Within transition-state theory on HSE06-D3(BJ)//r2SCAN+rVV10, the reaction [C2H3O2]* + MoO2Br2 → Br* + [C2H3O2]MoO2Br at a full inhibitor layer of acetic acid (bound by AcOH + NH2* → C2H3O2* + NH3; 4.3 per nm²), less one molecule per cell, on amorphous Si3N4 with 4.3 NH2 and 4.3 NH per nm² (1.16 nm² cell, gas at 10 Pa) (remark: not checked against measurements; from a constrained structure, not a true saddle; its edge-sharing tetrahedra may be unusually reactive; one patch of a glass that a learned potential made; the slab has a lower form; with estimated vibrations) is found to have a base-10 logarithm of the unimolecular rate constant from the adsorbed state in s⁻¹ at 400 °C of -3.2. The reaction Si-H* + SiH3Me → Si-SiH2Me* + H2 (SiH3Me = methylsilane) on Si0.5Ge0.5(100)(2×1) at 1 ML H coverage (one H on each dimer atom) (supercell area 1.22 nm², p_gas = 10 Pa) was studied in transition-state theory on HSE06-D3(BJ)//r2SCAN+rVV10 (remark: r2SCAN+rVV10 missed its lab check on sticking probabilities; one random arrangement of the alloy; other bonds change too; with estimated vibrations), where its base-10 logarithm of the unimolecular rate constant from the adsorbed state in s⁻¹ at 250 °C equals -8.7.